First-principles data

Q: What does r²SCAN ΔSCF on HSE06 geometries give for a Si atom (bonded to 1 H at 1.49 Å, 1 O at 1.63 Å and 2 Si at 2.29 to 2.32 Å; bonded to the added H; 2.3 Å into the Si from the interface) at an O vacancy with added H (charge 0; spin moment 1 μB; 1.1 Å into the Si from the interface) in a stack of SiO2 on Si(001) (model 2) (remark: atoms' shifts narrowly missed their lab check; one small model of the interface; the mean of any spin-split line; the passivant doesn't stay bonded at the defect; the frozen core made Si's shifts 12% too large in test molecules)?
A: The Si 2p core-level shift relative to the mean binding energy inside defect-free Si is 0.74 eV.